The point defect v_H× in fluorite-type lutetium dihydride (Fm3̄m) (24-site supercell, μ_H at the H-rich limit) was studied in PET-OMAD-S (machine-learned potential), where its formation enthalpy equals 0.76 eV. A 2D sheet of Sb₂Se₃ (antimony triselenide) (Pnma) (thickness 1 layer) was studied in PBE+rVV10L (remark: doubtful: it includes the strain energy of another functional's geometry), where its enthalpy of formation equals -0.17 eV atom⁻¹. The (110) surface of MnFe₂Ni₃ (Pmmm) (6.1 Å thick layer) was studied in PBEsol, where its spin polarization near the Fermi level equals -37.69 % and its maximum atom-resolved spin moment equals 3.542 Bohr magnetons. Within PBE, Li₂CaAg₃ (P3̄m1) is found to have a volume per atom of 20.2 Å³/atom. The (100) surface of PbSn₄Se₅ (I4/mmm) (8.6 Å thick layer) was studied in PBE, where its average nearest-neighbor distance ⟨dNN⟩ equals 2.819 Å, its film thickness measured between the outermost atomic centers equals 6.606 Å and its minimum nearest-neighbour distance equals 2.805 Å. The point defect v_Mg× in β-magnesium chloride (P3̄m1) (27-site supercell, μ_Mg at the Mg-rich limit) was studied in MACE-MPA-0+D3(BJ) (machine-learned potential), where its formation enthalpy equals 7.28 eV. The point defect N_O in ZrO₂ (zirconium dioxide) (P3̄m1) (N doping level: 5.56%) was studied in r2SCAN+D3(BJ), where its total spin moment per cell equals 0.999 Bohr magnetons and its maximum atom-resolved spin moment equals 0.548 Bohr magnetons. Within r2SCAN+rVV10, FeNbSe4 (Cm) (remark: doubtful: it includes the strain energy of another functional's geometry) is found to have an enthalpy of formation of -0.56 eV atom⁻¹.